Computed values

Task: estimate the DFT-PBEsol result for a neutral V interstitial in LuAgV4O12 (P-1) (36-atom cell).
Answer: net spin magnetisation per cell 5 μ_B

Experiment gives LiNbO3 (R3c) an electron affinity of 1.5 eV.
Q: What does r2SCAN+D3(BJ)-ATM give for the (001) face of lithium niobium oxide (LiNbO₃) (C2/c, No. 15) (9.8-Å-thick slab)?
A: The E_vac − E_CBM is 3.27 eV.

Measurements on KI (Fm-3m) find an electron affinity of 1.1 eV.
Task: estimate the PBE0@PBE result for the (110) surface of KI (Pm-3m) (15.4 Å film).
Answer: E_vac − E_CBM 1.44 eV

Q: What does DFT-PBE give for the (100) surface of WPtNi (Imm2) (5.4 Å film) (remark: doubtful: it includes the strain energy of another functional's geometry)?
A: The surface energy σ is 2.67 J/m2.

Q: What does PET-OMAD-S (machine-learned potential) give for the neutral point defect Hᵢ in sodium aluminum silicide (NaAlSi) (P4/nmm, No. 129) ((001) biaxial strain ε = +0.75%, 24-atom cell, relative to the pure elements)?
A: The formation enthalpy is 0.40 eV.

Task: estimate the HSE06@PBE result for the point defect Ca(Sr) (site 1 of 2) in Ba2 Mo1 O8 Ru1 Sr2 (C2, No. 5) (substituted fraction x = 1/6) (remark: doubtful: the step to a band edge, which was taken from another method's bands, may not hold here).
Answer: calculated largest energy gap near the Fermi level 1.239 eV and calculated energy separation between the highest filled and lowest empty states 1.239 eV

Q: What does PBE0@PBE give for a two-dimensional crystal of Hf1 S1 Se1 (Cm, No. 8) (layer count 2)?
A: The calculated band gap is 2.26 eV.

Task: estimate the revPBE result for the (11-20) face of Ba1 Bi1 Cd2 Sb1 (P3m1, No. 156) (7.4-Å-thick slab) (remark: doubtful: it includes the strain energy of another functional's geometry).
Answer: surface energy σ 0.36 J/m2

Task: estimate the CHGNet 0.3.0 (machine-learned potential) result for the (010) face of ordered Mg₀.₂₅Zn₀.₇₅O (Amm2, No. 38) (7.9-Å-thick slab).
Answer: surface energy σ 2.10 J/m2

Task: estimate the RPBE result for the (0001) surface of hexagonal diamond Sn (P63/mmc) (3.9 Å film, hydrogen-capped).
Answer: E_vac − E_VBM 4.87 eV

Q: What does DFT-PBEsol give for a two-dimensional crystal of Hf1 S2 Se2 Zr1?
A: The E_vac − E_CBM is 5.26 eV.

Task: estimate the SCAN result for the neutral point defect V(Al) (next to 8 Al, 3 Nb and 1 Ti) in intermetallic TiNbAl₆ (C2/m, No. 12) (vs. pure elements, 24 atoms/cell) (remark: doubtful: it includes the strain energy of another functional's geometry).
Answer: formation enthalpy 2.94 eV

Q: What does DFT-PBE give for the (001) face of cubic ZrOS (11.5-Å-thick slab)?
A: The E_vac − E_VBM is 4.87 eV.

Q: What does DFT-r2SCAN give for intermetallic ScMg₂ (I4₁/amd, No. 141)?
A: The density of states within about 0.4 eV of the Fermi energy is 0.759 states/eV per atom.

Q: What does DFT-PBE give for the neutral point defect Hᵢ in zincblende Si₀.₅Ge₀.₅ (F-43m, No. 216) (54-atom supercell) (remark: doubtful: the moment doesn't fit the electron count, so bands are partly filled on this k-mesh)?
A: The net spin magnetisation per cell is 0.725 μ_B and the maximum spin magnetic moment on a single atom is 0.038 μ_B.

Task: estimate the revPBE result for the (010) face of As1 Ga3 P2 (Imm2, No. 44) (17.8-Å-thick slab) (remark: doubtful: it includes the strain energy of another functional's geometry).
Answer: surface energy σ 0.67 J/m2